Computed values

CuIn (10-10) surface (P6/mmm, No. 191), 15.3 Å thick layer / BEEF-vdW (remark: doubtful) / DOS near E_F (about ±0.2 eV): 0.388 states/eV per atom
CoSn4 (I41/acd), (110) surface, 6.5 Å film / HSE12 / DOS near E_F (about ±0.2 eV): 0.437 states/eV per atom